DFT results

We ran RPBE on Sn lattice diffusion in face-centred cubic Ir (remark: the same calculation in r2SCAN missed its lab check) and found that its migration energy of the Sn–vacancy pair on Ir sites is 2.50 eV.